According to RPBE at r²SCAN's lattice, a pair made of boron substituting for silicon and a carbon-on-silicon antisite defect in 4H-silicon carbide [P63mc] (4H polytype, +1 charge state, C1 symmetry) (remark: the structure may be metastable in r2SCAN; the structure changed as it relaxed; further local modes may be missing) has a shortest C–C bond length at the defect of 1.526 Å and an average B–C bond length over 3 bonds to the defect B of 1.634 Å.